Simulation summary

crystal & symmetry & case & theory & remark & result \\
\hline
GeSi3 & P-4m2 & interstitial Cr, an ordered alloy, with the pure elements as reservoirs & r2SCAN with HSE06 band edges & a lower state may be missing; not checked against measurements & formation energy ΔEf with the Fermi level at the center of the bandgap 1.67 eV; stable charge state q at midgap EF 1 e \\
BN & F-43m & interstitial Ru, with the pure elements as reservoirs & r2SCAN with HSE06 band edges & a lower state may be missing; an unsure finite-size correction; not checked against measurements & formation energy ΔEf with the Fermi level at the center of the bandgap 17.50 eV; stable charge state q at midgap EF 2 e \\
InAl7N8 & Cm, #8 & Zn-for-Al substitution (ZnAl), ordered alloy, 4-fold N-coordinated 4b site, mean host bond length 1.90 Å, pure-element chemical potentials & HSE06 hybrid DFT & not checked against measurements & formation energy ΔEf with the Fermi level at the center of the bandgap 3.39 eV; stable charge state q at midgap EF -1 e; formation energy at the VBM for charge state 0 4.78 eV; formation energy at the VBM for charge state -1 5.67 eV \\
As2Se3 & C2/m, #12 & Al interstitial defect (Al_i), μi = μi(pure element) for every species & r2SCAN+rVV10 with HSE06 band edges & a lower state may be missing; not checked against measurements & formation energy ΔEf with the Fermi level at the center of the bandgap -0.97 eV; stable charge state q at midgap EF 1 e \\
rutile (TiO2) & - & Pt-for-Ti substitution (PtTi), μi = μi(pure element) for every species & rev-vdW-DF2 with HSE06 band edges & not checked against measurements & formation energy ΔEf with the Fermi level at the center of the bandgap 7.88 eV; stable charge state q at midgap EF 0.00 e \\
B-Ta2O5 & - & Ti-for-Ta substitution (TiTa), μi = μi(pure element) for every species & HSE06 hybrid DFT & a hybrid suits this metal reservoir poorly; not checked against measurements & formation energy ΔEf with the Fermi level at the center of the bandgap 0.80 eV; stable charge state q at midgap EF -1 e; formation energy at the VBM for charge state -1 3.18 eV; formation energy at the VBM for charge state -2 7.45 eV \\
rutile MgF2 & - & Cl interstitial defect (Cl_i), μi = μi(pure element) for every species & r2SCAN with HSE06 band edges & a lower state may be missing; not checked against measurements & formation energy ΔEf with the Fermi level at the center of the bandgap 3.22 eV; stable charge state q at midgap EF -1 e \\
InP & - & Te-for-P substitution (TeP), μi = μi(pure element) for every species & r2SCAN+rVV10 with HSE06 band edges & not checked against measurements & formation energy ΔEf with the Fermi level at the center of the bandgap -0.05 eV; stable charge state q at midgap EF 1 e \\
GaN & - & S-for-N substitution (SN), μi = μi(pure element) for every species & r2SCAN with HSE06 band edges & not converged with the cell's size; not checked against measurements & formation energy ΔEf with the Fermi level at the center of the bandgap 0.59 eV; stable charge state q at midgap EF 1 e \\
o-HfO2 & Pca2_1, #29 & Cr interstitial defect (Cr_i), μi = μi(pure element) for every species & r2SCAN with HSE06 band edges & a lower state may be missing; not checked against measurements & formation energy ΔEf with the Fermi level at the center of the bandgap 2.40 eV; stable charge state q at midgap EF 3 e \\
zinc-blende GeSi & F-43m & Se on Ge's site, with the pure elements as reservoirs & r2SCAN with HSE06 band edges & not checked against measurements & formation energy ΔEf with the Fermi level at the center of the bandgap 1.59 eV; stable charge state q at midgap EF 1 e \\
ZnInGaO4 & R3m & Rh on Ga's site, with the pure elements as reservoirs & HSE06 hybrid DFT & a hybrid suits this metal reservoir poorly; not checked against measurements & formation energy ΔEf with the Fermi level at the center of the bandgap 4.30 eV; stable charge state q at midgap EF 0.00 e; formation energy at the VBM for charge state +2 3.10 eV; formation energy at the VBM for charge state +1 3.25 eV; formation energy at the VBM for charge state 0 4.30 eV; formation energy at the VBM for charge state -1 7.10 eV \\
zinc-blende CdS & F-43m, #216 & Hf-for-Cd substitution (HfCd), μi = μi(pure element) for every species & HSE06 hybrid DFT & a hybrid suits this metal reservoir poorly; not checked against measurements & formation energy ΔEf with the Fermi level at the center of the bandgap -2.21 eV; stable charge state q at midgap EF 2 e; formation energy at the VBM for charge state +2 -4.32 eV \\
cubic Y2O3 & Ia-3, #206 & W-for-Y substitution (WY), substitutional 8a site bonded to 6 O, mean bond length at the site 2.28 Å, atoms exchanged with the pure elemental phases & HSE06 hybrid DFT & a hybrid suits this metal reservoir poorly; not checked against measurements & formation energy ΔEf with the Fermi level at the center of the bandgap 4.95 eV; stable charge state q at midgap EF 2 e; formation energy at the VBM for charge state +3 -3.44 eV; formation energy at the VBM for charge state +2 -0.71 eV; formation energy at the VBM for charge state +1 2.83 eV; formation energy at the VBM for charge state 0 6.91 eV \\
bixbyite In2O3 & Ia-3, #206 & Zn-for-In substitution (ZnIn), Wyckoff position 24d, 6 O neighbors, mean distance 2.19 Å, chemical potentials referenced to the elemental phases (Δμi = 0) & r2SCAN with HSE06 band edges & not checked against measurements & formation energy ΔEf with the Fermi level at the center of the bandgap 2.75 eV; stable charge state q at midgap EF -1 e \\
ZnO & - & Li-for-Zn substitution (LiZn), μi = μi(pure element) for every species & rev-vdW-DF2 with HSE06 band edges & not checked against measurements & formation energy ΔEf with the Fermi level at the center of the bandgap 0.30 eV; stable charge state q at midgap EF -1 e \\
Zn2SnO4 & P4122 & Br on O's site, on the 8d site with 3 Zn + 1 Sn neighbours at a mean 2.04 Å, with the pure elements as reservoirs & rev-vdW-DF2 with HSE06 band edges & not converged with the cell's size; not checked against measurements & formation energy ΔEf with the Fermi level at the center of the bandgap 2.37 eV; stable charge state q at midgap EF 1 e \\
GaAs & - & Ir-for-Ga substitution (IrGa), μi = μi(pure element) for every species & HSE06 hybrid DFT & a hybrid suits this metal reservoir poorly; not checked against measurements & formation energy ΔEf with the Fermi level at the center of the bandgap 2.29 eV; stable charge state q at midgap EF 0.00 e; formation energy at the VBM for charge state +2 1.79 eV; formation energy at the VBM for charge state +1 1.82 eV; formation energy at the VBM for charge state 0 2.29 eV; formation energy at the VBM for charge state -1 3.29 eV \\
ZnSe & - & H-for-Se substitution (HSe), μi = μi(pure element) for every species & rev-vdW-DF2 with HSE06 band edges & not checked against measurements & formation energy ΔEf with the Fermi level at the center of the bandgap 2.78 eV; stable charge state q at midgap EF 1 e \\
rutile SnO2 & - & Sb-for-Sn substitution (SbSn), μi = μi(pure element) for every species & rev-vdW-DF2 with HSE06 band edges & not checked against measurements & formation energy ΔEf with the Fermi level at the center of the bandgap -0.20 eV; stable charge state q at midgap EF 1 e \\
CuAu-ordered GaAlAs2 & P-4m2 & Pb on Al's site, an ordered alloy, with the pure elements as reservoirs & rev-vdW-DF2 with HSE06 band edges & not checked against measurements & formation energy ΔEf with the Fermi level at the center of the bandgap 2.12 eV; stable charge state q at midgap EF 1 e \\
alpha-AlF3 & R-3c & Fe on Al's site, with the pure elements as reservoirs & HSE06 hybrid DFT & a hybrid suits this metal reservoir poorly; not checked against measurements & formation energy ΔEf with the Fermi level at the center of the bandgap 4.49 eV; stable charge state q at midgap EF 0.00 e; formation energy at the VBM for charge state +2 3.45 eV; formation energy at the VBM for charge state +1 3.53 eV; formation energy at the VBM for charge state 0 4.49 eV; formation energy at the VBM for charge state -1 11.01 eV \\
trigonal Te & - & Cu interstitial defect (Cu_i), μi = μi(pure element) for every species & HSE06 hybrid DFT & an unsure finite-size correction; a lower state may be missing; not checked against measurements & formation energy ΔEf with the Fermi level at the center of the bandgap 0.56 eV; stable charge state q at midgap EF 1 e; formation energy at the VBM for charge state +1 0.20 eV \\
t-ZrO2 & - & Si-for-Zr substitution (SiZr), μi = μi(pure element) for every species & rev-vdW-DF2 with HSE06 band edges & not checked against measurements & formation energy ΔEf with the Fermi level at the center of the bandgap 3.01 eV; stable charge state q at midgap EF 0.00 e \\